Computed values

| formula | symmetry | case | functional | remark | result |
|---|---|---|---|---|---|
| polar orthorhombic (Pca21) HfO2 with Mg on 3.12% of the cation sites and Nb on 6.25% of the cation sites | - | stress-free, one quasi-random Hf29Nb2MgO64 cell, single domain, axis 1 the long one and 3 along the polarization as counted from fluorite | HSE | not checked against measurements | piezoelectric charge coefficient (d33) -1.6 pm/V; piezoelectric charge coefficient (d31) -5.3 pm/V; piezoelectric charge coefficient (d32) -1.5 pm/V; piezoelectric charge coefficient (d15) -4.2 pm/V; piezoelectric charge coefficient (d24) 5.9 pm/V; effective thin-film piezoelectric constant d33,f, clamped in plane, along c -3.34 pm/V |
| first transition state for Mo-O bond cleavage by F⁻ in the MoO$_{3}$ cluster model MoO$_{2}$(OH)-OMoO$_{2}$OH in water | - | 4 further explicit waters, etchant at 1 mol/L, a path on which the metal first binds the new group; at this point: Mo-F forms and H transfer | ωB97M-V/SMD//B3LYP-D4 | - | WBI of the Mo–O bond to the leaving group 0.81; IAO atomic charge at the Mo centre 1.92 e; charge of the departing O atom in the intrinsic atomic orbital basis -0.83 e; Mo-F Wiberg bond order (forming bond) 0.05 |
| O vacancy with added H and OH near the interface of SiO2 on Si(001) (model 2) | - | distance from interface 1 into the Si: 0.8 Å | r²SCAN | one site in one model; one charge is only metastable; a lower structure may be missing; its rebonding leaves an atom further out short of a bond; the same calculation in HSE06 missed its lab check | (0/-1) charge transition level above the Si VBM 2.86 eV; (0/-2) charge transition level above the Si VBM 1.96 eV; (-1/-2) charge transition level above the Si VBM 1.06 eV |
| Al$_{3}$GaP$_{4}$ | P-43m, cubic | Pt-for-Al substitution, ordered alloy | DD-RSH-CAM | - | nearest-neighbour distance d$_{NN}$ of Pt (neighbour: P), charge -1 2.35 Å; platinum displacement from the lattice site in the -1 charge state 0.15 Å; nearest-neighbour distance d$_{NN}$ of Pt (neighbour: P), charge -2 2.35 Å; platinum displacement from the lattice site in the -2 charge state 0.01 Å |